Simulation summary

## PtCu3 (space group Pm-3m)
PW91 results
remark: doubtful
average vF: 5.915 10⁵ m/s

## HfRuN2 (space group P-6m2)
rVV10 results
remark: doubtful
average vF: 2.679 10⁵ m/s

## L12 CuNi3
PBE results
average vF: 2.798 10⁵ m/s
max. atomic spin moment ms: 0.516 μ_B

## CdFeOS (space group R3m), uniaxially strained by -1.5% along [0001]
optB88-vdW results
average vF: 1.740 10⁵ m/s
near-EF spin polarization: -59.00 %
max. atomic spin moment ms: 3.347 μ_B